First-principles data

Q: What does DFT-PBE give for Nb4Co5Sb5 (I-4)?
A: The density is 8.16 g/cc, the energy above the lowest-energy combination of other phases is -150 meV atom⁻¹ and the cohesive energy Ec is 5.13 eV per atom.

Q: What does DFT-r2SCAN give for Cs3Er2F9 (R3m)?
A: The density is 5.13 g/cc and the energy above the lowest-energy combination of other phases is 71 meV atom⁻¹.